formula  space group  case  functional  result
TaVSn₂S₈  -  atomically thin sheet  GGA-PBEsol  mean distance to the nearest neighbour 2.435 Å; height between the outermost atoms 2.962 Å; lattice constant a 6.934 Å; lattice constant b 12.62 Å; mean distance from V to its 6 nearest neighbours 2.402 Å; mean distance from Ta to its 6 nearest neighbours 2.457 Å
ordered InGa₀.₅Al₀.₅O₃  No. 146  Hg replacing Al, 1 in 4  GGA-PBE  lattice constant a 5.338 Å; lattice constant c 14.15 Å; mean distance from the doped site to its 6 nearest neighbours 2.306 Å; change in volume per atom 5.446 %
ordered Mg₂AsBr₀.₂₅Cl₀.₇₅  No. 166  -  GGA-PBE  density 3.157 g/cm³; mean distance to the nearest neighbour 2.730 Å; lattice constant a 8.038 Å; lattice constant c 19.18 Å; mean distance from Br to its 6 nearest neighbours 3.039 Å; mean distance from Cl to its 6 nearest neighbours 3.027 Å
CuAl₂SiN₄  No. 187  neutral Al-on-Si antisite, 32-atom cell, from the pure elements  GGA-PBEsol  formation energy -0.07 eV
Sb2STe2  R3m  sheet, 2 layers  PBE0@PBE  calculated band gap 1.12 eV
ZnSe  Imm2  Cl substituting for Se, under -0.75% of biaxial strain in the (110) plane, 1 in 16  GGA-PBEsol  substitution energy 1.27 eV
Sc2Co2SnSi  Fmm2  -  GGA-PBEsol  volume 15.7 Å³/atom
skutterudite-type NiP₃  -  neutral P vacancy, 32-atom cell  GGA-PBEsol  density of states within about 0.4 eV of the Fermi level 0.380 states/eV per atom